Simulation summary

| Formula | Symmetry | Case | Functional | Remark | Complex binding energy (energy cost of separating the pair) for (N_O-Y_Hf)⁵⁺ formed from N_O⁵⁺ + Y_Hf⁰ [eV] |
|---|---|---|---|---|---|
| monoclinic hafnium oxide | No. 14 | yttrium–nitrogen defect pair (Y_Hf–N_O) | PBE0 | the host may rearrange around N_O–Y_Hf(+5); N_O–Y_Hf(+5) may not be converged; N_O(+5) may not be converged | 1.34 |